First-principles data

| formula | space group | case | functional | result |
|---|---|---|---|---|
| KTl₃MnV₂TeO₁₂ | P1 | - | r2SCAN | bulk modulus B0 45 GPa |
| ZnWN₂ | P6₃mc | elements: metals | r2SCAN | minimum swap energy ΔE_swap over pairs of unlike atoms 6.21 eV |
| Ti₄Pt₂C₃ | P4/mmm | - | r2SCAN | volume per atom 12.1 A^3/atom |
| KMg₂Al₂SbTe₄ | C2 | - | the study of doping limits (r2SCAN+rVV10, against HSE06's band edges) | EF − EV at the p-type doping limit 1.09 eV; n-type Fermi-level limit below EC 0.80 eV; lower of the n-type and p-type doping limits 0.80 eV |
| AsON | Pmn2₁ | - | r2SCAN+rVV10 | ρ_calc 5.64 g/cm3; decomposition energy (negative if stable) 494 meV/atom; energy of cohesion 3.81 eV per atom |
| W₁₀Ge₁₀Si₉ | P4̄ | (001) slab, slab: large | r2SCAN | r2SCAN-calculated hydrogen adsorption energy ΔE_H -0.35 eV; r2SCAN-calculated chlorine adsorption energy ΔE_Cl -0.98 eV; r2SCAN adsorption energy of H relative to that of Cl 0.63 eV |
| K₃Sc₃Te₂Se₄ | P3̄m1 | - | r2SCAN+rVV10 | shear elastic modulus 27 GPa; Young's modulus 67 GPa |
| Li2As7Te12 | C2/m | (001) surface | r2SCAN | E_surf 0.06 J/m^2 |